DFT results

1. titanium-doped 2H-WS2 (P63/mmc) at a doping level of 7.7×10²⁰ atoms/cm³ (4.17% W-site substitution), neutral dopants periodically arranged in the layered bulk, cell fixed to the undoped r2SCAN+rVV10 one, spin-orbit interaction omitted: LAK on r²SCAN+rVV10 geometries (remark: not checked against measurements; its carriers just fill a band of the ordered array, and might be free in a random alloy) change in VBM energy due to doping, with the host atom cores as reference 0.171 eV, VBM spectral weight 89 %, atom-projected weight of Ti at the valence band edge EV 5.7 %, ΔEC on doping (host-core aligned) 0.061 eV, fraction of spectral weight preserved at the conduction band edge 96 %, atom-projected weight of Ti at the conduction band edge EC 0.9 %
2. GaP (F-43m) with Te on 3.12% of the P sites (7.7×10²⁰ cm⁻³), periodic array of neutral dopants, at the undoped r2SCAN lattice, no spin-orbit coupling: LAK on r²SCAN geometries (remark: not checked against measurements) change in VBM energy due to doping, with the host atom cores as reference -0.029 eV, VBM spectral weight 99 %, atom-projected weight of Te at the valence band edge EV 3.4 %, ΔEC on doping (host-core aligned) -0.067 eV, fraction of spectral weight preserved at the conduction band edge 95 %, atom-projected weight of Te at the conduction band edge EC 2.8 %
3. hexagonal SiC (4H, P6₃mc) with 1.3×10²¹ S atoms/cm³ occupying 2.78% of the C positions, neutral dopants in a periodic cell, on a hexagonal site adjacent to 4 Si, pure-host r2SCAN lattice, site symmetry m, spin-orbit coupling excluded: r2SCAN meta-GGA (remark: not checked against measurements; another form is close in energy, and other methods may prefer it) change in VBM energy due to doping, with the host atom cores as reference -0.063 eV, VBM spectral weight 97 %, atom-projected weight of S at the valence band edge EV 3.0 %
4. diamond (Fd-3m) with 3.12% of the C atoms replaced by B (5.5×10²¹ cm⁻³), periodic dopants in the neutral charge state, lattice vectors of the r2SCAN-relaxed undoped host, spin-orbit effects omitted: TASK on r²SCAN geometries (remark: not checked against measurements) change in VBM energy due to doping, with the host atom cores as reference 0.403 eV, VBM spectral weight 95 %, atom-projected weight of B at the valence band edge EV 5.6 %, ΔEC on doping (host-core aligned) 0.268 eV, fraction of spectral weight preserved at the conduction band edge 98 %, atom-projected weight of B at the conduction band edge EC 2.2 %
5. F-43m InSb host with oxygen incorporated at 1.56% of the antimony lattice positions (2.3×10²⁰ cm⁻³), non-SOC calculation, ordered array of charge-neutral dopants, undoped r2SCAN+rVV10 cell parameters: LAK on r²SCAN geometries (remark: not checked against measurements) change in VBM energy due to doping, with the host atom cores as reference -0.031 eV, VBM spectral weight 93 %, atom-projected weight of O at the valence band edge EV 0.4 %
6. F-43m CdTe host with chlorine incorporated at 1.56% of the tellurium lattice positions (2.3×10²⁰ cm⁻³), non-SOC calculation, ordered array of charge-neutral dopants, undoped r2SCAN+rVV10 cell parameters: TASK on r²SCAN geometries (remark: not checked against measurements) change in VBM energy due to doping, with the host atom cores as reference -0.026 eV, VBM spectral weight 96 %, atom-projected weight of Cl at the valence band edge EV 0.1 %, ΔEC on doping (host-core aligned) -0.086 eV, fraction of spectral weight preserved at the conduction band edge 96 %, atom-projected weight of Cl at the conduction band edge EC 0.7 %
7. α-Ga2O3 (R-3c) with Ti/(Ti+Ga) = 6.25% (2.6×10²¹ cm⁻³), neutral dopant array, unrelaxed cell (undoped r2SCAN lattice), site symmetry 1, SOC off: HSE06 on r²SCAN geometries (remark: not checked against measurements; another form is close in energy, and other methods may prefer it) change in VBM energy due to doping, with the host atom cores as reference -0.045 eV, VBM spectral weight 95 %, atom-projected weight of Ti at the valence band edge EV 0.3 %, valence band edge spin splitting (minority minus majority) 0.008 eV, ΔEC on doping (host-core aligned) 0.214 eV, fraction of spectral weight preserved at the conduction band edge 95 %